| formula | case | theory | remark | result |
|---|---|---|---|---|
| a Ga vacancy near the interface of HfO2 on GaAs(110) | 3.3 Å into the GaAs from interface 2, the lower (110) face of GaAs against HfO2, at a site bonded to 4 As | HSE | one site in one model; a metastable level; a broken-symmetry spin state; this method missed its lab check | ε(0/-1) − E_VBM, GaAs 0.14 eV; E_CBM(GaAs) − ε(0/-1) 1.11 eV; thermodynamic charge-state transition energy (0/-1) measured from the valence band top of amorphous HfO2 3.28 eV; (0/-1) charge transition level below the CBM of amorphous HfO2 2.28 eV; ε(-1/-2) − E_VBM, GaAs 0.33 eV; E_CBM(GaAs) − ε(-1/-2) 0.92 eV |
| near-interface V_Ga at Al2O3/Ga-terminated GaAs(001) | 3.2 Å deep in GaAs, measured from interface 1 (upper cation-terminated (001) face of GaAs against Al2O3), 4 As neighbours | r²SCAN | one site in one model; a metastable level in HSE06; includes a wider rearrangement of the stack; the defect moves or rebonds away from this site; not converged with the cell's size; the same calculation in HSE06 missed its lab check | ε(+3/+2) − E_VBM, GaAs 0.08 eV |